First-principles data

orthorhombic MnFePtNi5 (space group Immm, No. 71) | SevenNet-0 (machine-learned potential) | V/N 12 Å3/atom
trigonal PdPtTe2 (space group P-3m1, No. 164), under uniaxial strain of +2.4% in the [1-100] direction | PBEsol | V/N 21 Å3/atom
rhombohedral AgCoO2 (silver cobaltite) (space group R-3m, No. 166) | LAK | V/N 11 Å3/atom
AsSbSeTe2 (space group Imm2) | PBE | V/N 29 Å3/atom
cubic BaHF (barium fluorohydride) (space group F-43m, No. 216) | PBEsol | V/N 20 Å3/atom
monoclinic ScGa2Al2N5 (space group Cm, No. 8) | PET-OMat-S+D3(BJ) (machine-learned potential) | V/N 9 Å3/atom
monoclinic Pb3ZrSn2O9 (space group Cm, No. 8) | PBEsol | V/N 14 Å3/atom
monoclinic Ge4N4OS (space group Cm, No. 8), (001) plane strained biaxially by -1% | MACE-MPA-0 (machine-learned potential) | V/N 15 Å3/atom
orthorhombic AlB5N6 (space group Amm2, No. 38), at p = 8 GPa | rev-vdW-DF2 | V/N 9 Å3/atom
TiVSi2 (space group Cmmm), at 12 GPa | PBE | V/N 13 Å3/atom
orthorhombic Pt3Zn3AlSn (space group Amm2, No. 38) | PBE | V/N 16 Å3/atom
rhombohedral Bi2RuAlO6 (space group R-3, No. 148) | PBEsol | V/N 11 Å3/atom